* (2×2) oxygen-covered Ru(0001) surface (¼ ML in threefold hcp sites), reaction Ru(EtCp)2 → C14H17Ru* + H* (by C-H scission, with the H going to the surface's O; Ru(EtCp)2 = bis(ethylcyclopentadienyl)ruthenium) at a full inhibitor layer of aniline (bound by aniline → C6H6N* + ½ H2; 4.0 per nm²), surface cell area 1.76 nm², p = 10 Pa: transition-state theory on r²SCAN+rVV10 (remark: not checked against measurements; the inhibitors move aside, over an unknown barrier; the product can fall back, so it assumes a further step that takes 1 s; with estimated vibrations) log₁₀ of the net reaction rate per surface site (s⁻¹) at 150 °C, side reactions ignored -28.4, log₁₀ of the net reaction rate per surface site (s⁻¹) at 250 °C, side reactions ignored -25.6, log₁₀ of the net reaction rate per surface site (s⁻¹) at 350 °C, side reactions ignored -23.8
* pristine W(110), reaction Hf(NMe2)4 → C8H23HfN4* + H* (by C-H scission; Hf(NMe2)4 = tetrakis(dimethylamido)hafnium) at a full inhibitor layer of aniline (bound by aniline → C6H6N* + ½ H2; 2.7 per nm²), less one molecule per cell,, surface cell area 1.48 nm²: optB88-vdW//r²SCAN+rVV10 (remark: not checked against measurements) energy of the transition state with respect to the separated reactants -0.35 eV, E_TS − E_IS, with the adsorbed state as initial state (IS) 0.82 eV, inhibitor-induced shift in transition-state energy (inhibited minus uninhibited surface, each at its best site) 2.57 eV, final-state energy with products adsorbed, relative to reactants at infinite separation -1.48 eV
* α-cristobalite SiO2(101) with 4.9 single silanols per nm², reaction Mo(PhEt)2 → Mo(PhEt)* + PhEt (Mo(PhEt)2 = bis(ethylbenzene)molybdenum), 1.63 nm² cell: optB88-vdW//r²SCAN+rVV10 (remark: r2SCAN+rVV10 missed its lab check on barriers; a lower path may exist; the products lie above the transition state) E_TS − E_IS, with the adsorbed state as initial state (IS) 2.33 eV, energy of the transition state with respect to the separated reactants 1.12 eV
* pristine Cu(111), reaction Hf(MeCp)2Me2 → Hf(MeCp)2Me* + Me* (Hf(MeCp)2Me2 = dimethylbis(methylcyclopentadienyl)hafnium) at a full inhibitor layer of butanethiol (bound by BuSH → C4H9S* + ½ H2; 6.1 per nm²), surface cell area 1.48 nm²: rev-vdW-DF2//r²SCAN+rVV10 (remark: not checked against measurements; a higher saddle may lie on the way; a surface atom is drawn up, over an unknown barrier; from a constrained structure, not a true saddle; the top may be a constrained point on the way into the layer) energy of the transition state with respect to the separated reactants 3.05 eV, inhibitor-induced shift in transition-state energy (inhibited minus uninhibited surface, each at its best site) 3.07 eV
* clean TiN(100) surface, reaction [C5H7O2]* + Mo(C6H6)2 → [C5H7O2]Mo(C6H6)* + C6H6 at a full inhibitor layer of acetylacetone (enol) (bound by Hacac → C5H7O2* + ½ H2; 3.4 per nm²), less one molecule per cell,, surface cell area 1.78 nm², p = 10 Pa: transition-state theory on rev-vdW-DF2//r²SCAN+rVV10 (remark: not checked against measurements; the top may be a constrained point on the way into the layer; with estimated vibrations) log10(k_rev/s⁻¹) at 250 °C 7.4
* amorphous HfO₂ with 6.7 OH/nm², reaction O-[C3H9Si]* + InMe3 → O-InMe2* + [C3H9Si]Me (InMe3 = trimethylindium) at a full inhibitor layer of (dimethylamino)trimethylsilane (bound by SiMe3(NMe2) + H* → SiC3H9* + C2H7N; 2.5 per nm²), surface cell area 1.19 nm², p = 10 Pa: transition-state theory on HSE06-D3(BJ)//r²SCAN+rVV10 (remark: not checked against measurements; from a constrained structure, not a true saddle; one patch of a glass that a learned potential made; with estimated vibrations) log10 of the surface reaction rate constant relative to the adsorbed state, k in s⁻¹, T = 250 °C -5.0
* non-crystalline Si₃N₄ with 4.3 surface NH₂ and 4.3 surface NH per square nanometer, reaction [C7H5O2]* + MoO2Cl2 → Cl* + [C7H5O2]MoO2Cl at a full inhibitor layer of benzoic acid (bound by PhCOOH + NH2* → C7H5O2* + NH3; 4.3 per nm²), less one molecule per cell,, surface cell area 1.16 nm²: optB88-vdW//r²SCAN+rVV10 (remark: not checked against measurements; its edge-sharing tetrahedra may be unusually reactive; one patch of a glass that a learned potential made; the slab has a lower form) final-state energy with products adsorbed, relative to reactants at infinite separation -0.02 eV
* bare Mo(110), reaction C8H20NSi* → CH2* + C7H18NSi* at a full inhibitor layer of butyl(dimethylamino)dimethylsilane (bound by SiMe2(nBu)(NMe2) → SiC8H20N* + ½ H2; 2.0 per nm²), 1.54 nm² cell: r²SCAN+rVV10 (remark: this method missed its lab check on layers' densities and losses; an unconfirmed saddle) energy barrier to reaction 0.26 eV